{"formula": "Zr2AsP", "sg": "P63/mmc", "xc": "r2SCAN", "ε′(633 nm)": 3.5, "imaginary part of the dielectric function at 633 nm": 18}
{"formula": "Sc₄Se₃S", "sg": "Cmmm", "xc": "r2SCAN", "ε′(633 nm)": -5.4, "imaginary part of the dielectric function at 633 nm": 6.0}
{"formula": "MgHf₂", "sg": "I4/mmm", "xc": "r2SCAN", "ε′(633 nm)": 3.3, "imaginary part of the dielectric function at 633 nm": 25}
{"formula": "Mg₆Rh₅Pt", "sg": "Immm", "xc": "r2SCAN", "ε′(633 nm)": -6.7, "imaginary part of the dielectric function at 633 nm": 14}
{"formula": "Ba₇BiSb₂O₂", "sg": "I4/mmm", "xc": "r²SCAN+rVV10", "ε′(633 nm)": 9.5, "imaginary part of the dielectric function at 633 nm": 3.3}
{"formula": "Sm-type Ho", "xc": "r2SCAN", "ε′(633 nm)": -2.1, "imaginary part of the dielectric function at 633 nm": 20}
{"formula": "tau7-Fe₂Al₃Si₃", "xc": "r2SCAN", "ε′(633 nm)": 19, "imaginary part of the dielectric function at 633 nm": 16}
{"formula": "La₂InSb", "sg": "Cmcm", "xc": "r²SCAN+rVV10", "ε′(633 nm)": 7.7, "imaginary part of the dielectric function at 633 nm": 14}
{"formula": "TiN", "sg": "P63/mmc", "xc": "r2SCAN", "ε′(633 nm)": -6.4, "imaginary part of the dielectric function at 633 nm": 13}
{"formula": "ErNiGe₃", "sg": "Cmmm", "xc": "r2SCAN", "ε′(633 nm)": 1.7, "imaginary part of the dielectric function at 633 nm": 22}
{"formula": "ErPd₂Si", "sg": "Pnma", "xc": "r2SCAN", "ε′(633 nm)": 3.7, "imaginary part of the dielectric function at 633 nm": 23}
{"formula": "AuTi₂S₄", "sg": "Fd3̄m", "xc": "r2SCAN", "ε′(633 nm)": 7.2, "imaginary part of the dielectric function at 633 nm": 11}
{"formula": "Sr4IrGa3", "sg": "Pmm2", "xc": "r2SCAN", "ε′(633 nm)": 0.05, "imaginary part of the dielectric function at 633 nm": 12}
{"formula": "BaSr2Al4", "sg": "Immm", "xc": "r2SCAN", "ε′(633 nm)": -1.8, "imaginary part of the dielectric function at 633 nm": 9.4}
{"formula": "Sc₃ZrGe₂C₂", "sg": "P3m1", "xc": "r2SCAN", "ε′(633 nm)": 0.33, "imaginary part of the dielectric function at 633 nm": 20}
{"formula": "SrPd₈P₂", "sg": "C2/m", "xc": "r2SCAN", "ε′(633 nm)": -4.1, "imaginary part of the dielectric function at 633 nm": 19}
{"formula": "Zr₂GaAl₃", "sg": "R3̄m", "xc": "r2SCAN", "ε′(633 nm)": 3.1, "imaginary part of the dielectric function at 633 nm": 31}
{"formula": "V4SiC2As", "sg": "P-6m2", "xc": "r2SCAN", "ε′(633 nm)": -0.43, "imaginary part of the dielectric function at 633 nm": 21}
{"formula": "Y₃GeTe₂", "sg": "C2/m", "xc": "r²SCAN+rVV10", "ε′(633 nm)": 7.7, "imaginary part of the dielectric function at 633 nm": 9.0}
{"formula": "U₆Ni", "sg": "I4/mcm", "xc": "r2SCAN", "ε′(633 nm)": -13, "imaginary part of the dielectric function at 633 nm": 41}
{"formula": "HoIrIn", "sg": "P6̄2m", "xc": "r2SCAN", "ε′(633 nm)": -2.2, "imaginary part of the dielectric function at 633 nm": 14}
{"formula": "YNiB₄", "sg": "Pbam", "xc": "r2SCAN", "ε′(633 nm)": 3.2, "imaginary part of the dielectric function at 633 nm": 12}
{"formula": "Pd₆CuZn₅", "sg": "Cmmm", "xc": "r2SCAN", "ε′(633 nm)": -6.0, "imaginary part of the dielectric function at 633 nm": 14}
{"formula": "SrIn₂Sn₆", "sg": "Cmmm", "xc": "r2SCAN", "ε′(633 nm)": -24, "imaginary part of the dielectric function at 633 nm": 24}